TaNbVO6 (Cm) (up-up-down spin configuration) was studied in HSE06 hybrid DFT, where its calculated bandgap energy equals 1.69 eV.

Mg3Y2Lu2Co2 (Pm) was studied in r2SCAN+rVV10, where its calculated bandgap energy equals 0.00 eV.